Computed values

crystal & space group & functional & result \\
\hline
Zr₅AlSn₂(310) surface & I4/mcm & GGA-PBEsol & surface energy 1.9 J/m² \\
Ba₃Ag₂Au₃ & P6̄2m & r2SCAN+rVV10 & B0 39 GPa \\
Ru₃Ge₇ & Im3̄m & r2SCAN, from the optical spectrum & free-carrier plasma energy 3.08 eV \\
TiIr₃Al₂ & P4/mmm & r²SCAN & redness minus yellowness (a* − b*) -0.2 \\